Calculated properties

strontium titanate in Amm2, orthorhombic by PBEsol → lattice parameter along the a axis 3.889 Å, cell length b 5.510 Å, lattice parameter c 5.515 Å, mass per unit volume 5.156 g/cm^3, avg. NN distance rNN 2.066 Å, smallest separation between any titanium atom and another atom 1.899 Å [lab value: SrTiO3 (Pm-3m): density 5.12 g/cm³ (293 K)]
ordered Mg0.5Zn0.5GeO3 in R3, rhombohedral by LDA → lattice parameter along the a axis 4.926 Å, lattice parameter c 13.65 Å, mass per unit volume 5.747 g/cm^3, avg. NN distance rNN 1.890 Å
TaMoS2Se2 in P3m1, trigonal, biaxially strained by -2.25% in the (0001) plane by PBE+D3(BJ) → lattice parameter along the a axis 3.216 Å, lattice parameter c 12.44 Å, mass per unit volume 7.434 g/cm^3, avg. NN distance rNN 2.461 Å, min. Ta–1NN distance 2.433 Å, longest Ta–X distance (X = first-shell neighbor) 2.571 Å
ScIn2GaO6 in R3, rhombohedral, [11-20] axis strained uniaxially by -2.4% by LDA → lattice parameter along the a axis 5.299 Å, lattice parameter c 14.19 Å, mass per unit volume 6.471 g/cm^3, avg. NN distance rNN 2.003 Å, min. In–1NN distance 2.078 Å, longest In–X distance (X = first-shell neighbor) 2.282 Å
CrAgSi in Pnma by PBE → lattice parameter along the a axis 6.245 Å, cell length b 3.888 Å, lattice parameter c 7.647 Å
ordered W0.5Mo0.5S2 in R3m, rhombohedral, biaxially strained by +1.5% in the (0001) plane by PBE+D3(BJ) → lattice parameter along the a axis 3.202 Å, lattice parameter c 35.80 Å, mass per unit volume 6.396 g/cm^3, avg. NN distance rNN 2.413 Å, min. S–1NN distance 2.410 Å, longest S–X distance (X = first-shell neighbor) 2.417 Å
KNaMgF4 in I4mm by PBEsol → lattice parameter along the a axis 3.922 Å, lattice parameter c 12.51 Å, mass per unit volume 2.802 g/cm^3, avg. NN distance rNN 2.102 Å, min. K–1NN distance 2.435 Å, longest K–X distance (X = first-shell neighbor) 2.779 Å
ordered AlP0.25As0.25Sb0.5 in Cm, monoclinic by PBEsol → lattice parameter along the a axis 13.81 Å, cell length b 4.148 Å, lattice parameter c 7.181 Å, mass per unit volume 3.749 g/cm^3, avg. NN distance rNN 2.473 Å, lattice angle β of the conventional cell 100.0 degrees